Simulation summary

Crystal; Symmetry; Case; Theory; Remark; Result
rhodium; Fm-3m, cubic; brittle cleavage along a (111) sheet of Mn solutes occupying Rh lattice sites, Mn areal density 4.0 nm⁻², i.e. 1 per 4 in-plane primitive cells, uncharged cell, interlayer spacing 2.19 Å at the cut; PBEsol on rescaled r2SCAN geometries; not checked against measurements; "change in rigid work of separation per Mn atom relative to the pure crystal 0.01 eV; maximum traction under rigid separation (estimated at the r2SCAN peak-traction opening) 36.7 GPa; relative change in cohesive strength vs. the pure crystal (estimated at the r2SCAN peak-stress separation) -3.1 %"
indium antimonide; -; substitutional lithium impurity at the indium site; DD-RSH-CAM + a hydrogenic model with r2SCAN's band mass; "an unsure finite-size correction; spin-orbit coupling matters here, and is left out; this method missed its lab check"; "trap level Et − Ev (0/-) 0.02 eV; trap depth Ec − Et (0/-) 0.42 eV; trap level Et − Ev (-/2-) 0.07 eV; trap depth Ec − Et (-/2-) 0.37 eV"
Pt(001)/P4mm-PbZr0.5Ti0.5O3(001)/Pt(001) junction in short circuit; -; 16 cation planes thick, ending in (Zr,Ti)O2 below and PbO above, ordered alloy, fcc Pt strained to fit the film, abrupt single-domain model, polarized away from the top interface; TASK on r2SCAN+rVV10 geometries; not checked against measurements; out-of-plane electric field in the film (negative when opposite to the polarization) -4.0 MV/cm
silicon; -; gold substitutional adjacent to vanadium at an interstitial site, charge +1, spin 1/2, about C2v symmetry, nucleus: Si with 3 Si at 2.35 to 2.39 Å, 1 V at 2.43 Å and 1 Au at 2.46 Å, 2.43 Å from the atom with the most spin, mean of 2 alike; HSE; "the ground state is unsure; may be spin-contaminated; the isotropic part lacks core polarization"; "smallest-magnitude principal value of the ²⁹Si hyperfine tensor 72.2 MHz; ²⁹Si hyperfine parameter A2 (principal values ordered by magnitude) 77.1 MHz; silicon-29 hyperfine interaction along the principal axis of strongest coupling 129 MHz"
bare θ-TaN(0001), ending in Ta; -; "N atom (in C4H12NSi; bonded to 2 C and Si, and to Ta of the surface) of reacted SiMe2(NMe2)2 (split into C4H12NSi (on Ta) and C2H6N (on Ta)), 1.12 nm⁻² coverage"; r2SCAN on r2SCAN+rVV10 geometries; "the surface is metastable, as it has a lower form; other products may be lower"; "Q_Bader of N (ground state) -1.49 e; Bader charge of N with the core hole (hole charge included) -1.33 e; gain in QTAIM electron population of the adsorbate due to the core hole (exaggerates the charge transfer) 0.65"
β-Si3N4(0001) with surface densities of 6.0 nm⁻² for NH2 and 6.0 nm⁻² for NH; -; band of the bend of NH bonded to two Si (one mode per cell) at the reacting site after the step N-HfCl(NH2)2* + NH3 → N-Hf(NH2)3* + HCl (earlier: HfCl4 binds at N-H and loses Cl as HCl, then NH3 replaces the grafted group's Cl with NH2, releasing HCl (twice)), in-plane cell area of 1.5 nm²; rev-vdW-DF2; "such values missed their lab check in r2SCAN+rVV10; the product may have lower forms"; harm. freq. 1183 cm⁻¹
titanium; P63/mmc, hexagonal; Ar–vacancy complex, Ar coordinated by 12 Ti; r²SCAN; -; "energy quantum of the softest of the three localised argon vibrations with the host held fixed 9 meV; second-lowest of the three local vibrational mode energies of Ar (host atoms fixed) 12 meV; highest vibrational mode energy ħω of Ar (host atoms fixed) 13 meV"
Si segregant at the Σ11 (332)[1-10] STGB in fcc Cu; -; solute coverage of one atom per 1.20 nm²; r²SCAN; only its sign was checked against measurements; "Rice-Wang embrittlement energy per solute atom, signed negative for embrittlers and positive for cohesion enhancers, solute at its lowest-energy site on either fracture surface -0.25 eV; ΔW_sep per unit area with the solute on its preferred fracture surface, at the most stable site -0.03 J m-2"
amorphous In-Ga oxide (In:Ga = 1:5); -; "O atom (bonded to 3 Ga; 3.48 Å from the defect) (the lower in coupling of 2 such) at an O vacancy (charge +2; the missing O was bonded to 3 Ga; nearest metals Ga at 2.2 Å, Ga at 2.6 Å, Ga at 2.9 Å, Ga at 3.1 Å and Ga at 3.1 Å)"; HSE06 on r2SCAN geometries; "such values missed their lab check; a learned potential made the glass"; ¹⁷O quadrupolar coupling constant C_Q 5.75 MHz
(001)-oriented polar orthorhombic Hf0.5Zr0.5O2 (space group Pca2_1) between short-circuited titanium-terminated TiN(111) electrodes; -; 8 cation planes thick, ordered alloy, rock-salt TiN strained to fit the film, abrupt single-domain model, polarization counted from cubic fluorite, polarized from bottom to top, with one added O atom in the bottom electrode, one per 79 Å², neutral cell, planes counted from the interface that the polarization points away from; r2SCAN+rVV10; "not checked against measurements; an electrode reconstructed; the defect may be spread over several sites; the film became distorted at an interface"; "average cation Bader charge in cation layer 1 2.27 e; average cation Bader charge in cation layer 2 2.67 e; average cation Bader charge in cation layer 3 2.67 e; average cation Bader charge in cation layer 4 2.67 e; average cation Bader charge in cation layer 5 2.67 e; average cation Bader charge in cation layer 6 2.64 e"
the gas-phase protolysis InCl2I + HI → InClI2 + HCl; -; -; CCSD(T)//ωB97X-D3(BJ); -; heat of reaction ΔH at 298 K -32.2 kJ mol⁻¹
monoclinic (P21/c) ZrO2 with N on 1.56% of the anion sites and H on 1.56% of the anion sites; -; stress-free, Zr32O62NH cell; GGA-PBEsol; -; "average low-frequency dielectric constant at constant strain 20.5; minimum principal static dielectric constant (clamped, constant strain) 17.1; second-largest principal static permittivity at constant strain 21.4; maximum principal static dielectric constant, strain-clamped 22.9"
diamond (carbon); -; nitrogen–tin defect pair (N_C–Sn_C), charge 0, spin 1/2, about Cs symmetry, nucleus: C with 4 C at 1.53 to 1.55 Å, 2.35 Å from the atom with the most spin; r2SCAN on HSE06 geometries; in a test radical the isotropic part was over 25% off the all-electron value; "¹³C Fermi contact term a 16.0 MHz; dipolar ¹³C hyperfine coupling constant T (A∥ = a_iso + 2T) 1.50 MHz"
amorphous In-Ga mixed oxide with a molar In-to-Ga ratio of 1:1; -; "In atom (bonded to 5 O; 3.86 Å from the defect) at interstitial H (charge -1; as H on metal; nearest metals Ga at 1.7 Å, In at 1.8 Å, Ga at 2.7 Å, In at 3.1 Å and Ga at 3.3 Å)"; r²SCAN; "such values missed their lab check, which had only other elements; a learned potential made the glass; usually not the lowest form at this charge; includes a lasting rearrangement of the glass"; "C_Q(¹¹⁵In) 325 MHz; asymmetry parameter of the nuclear quadrupole interaction 0.07"
amorphous SiO2 with 4.1 OH per nm²; -; "band of the Si-O stretch of OH bonded to Mo and Si (mixed with the Si-O stretch of OH bonded to Si; one mode per cell) at the reacting site before the step O-H* + O-MoOCl3* → (O)2MoOCl2* + HCl (earlier: MoOCl4 binds at O-H and loses Cl as HCl), 1.5 nm² cell"; r2SCAN+rVV10; "not checked against measurements; one small patch, and a learned potential made the glass"; IR band intensity per simulation cell (electric field along the surface normal) 40 km/mol
bare W(110) surface; -; "surface W atom (bonded to 10 W, and to F of the adsorbate; 0.1 Å above the adsorbate-free surface's top heavy atom; one of 3 alike) beside intact adsorbed WF6, 0.88 nm⁻² coverage"; r2SCAN+rVV10; at best metastable, as a reacted form is lower; "minimum W–W bond length 2.68 angstrom; largest bonded W–W distance 3.20 angstrom; distance from surface W to the bonded F atom of the adsorbate 2.10 angstrom"